[DFT (r2SCAN)] Ti4Fe3Rh4Sn4 in P-43m: density = 8.66 g/cm³, energy above competing phases = 35 meV/atom, cohesive energy = 5.03 eV/atom, states at Fermi level = 0.47 per eV per atom
[r2SCAN+rVV10] YZrAsS5 in P21/c: calculated band gap = 1.6 eV
[DFT (r2SCAN)] tetragonal Ba2LaTi3H3O6 in P4/mmm: density = 5.75 g/cm³, energy above competing phases = 53 meV/atom, cohesive energy = 5.54 eV/atom, states at Fermi level = 0.22 per eV per atom
[DFT (r2SCAN)] monoclinic TiIr3O8 in P2: density = 9.92 g/cm³, energy above competing phases = 105 meV/atom, cohesive energy = 5.50 eV/atom, states at Fermi level = 0.28 per eV per atom
[DFT (r2SCAN)] monoclinic BaBiCuF7 in P2_1/c (remark: the magnetic order is undecided): largest atomic moment = 0.76 μB, magnetisation = 0.00 T, lead of parallel spins over the best other order = 0.0 meV per magnetic atom
[r2SCAN+rVV10] monoclinic tantalum triselenide (TaSe3) in P2_1/m, no spin: volume = 22 Å³ per atom
[r2SCAN+rVV10] AcRhS3 in Pnma: magnetic moment = 0.0 μB per atom
[r2SCAN+U] AuO in Pbam: volume = 17 Å³ per atom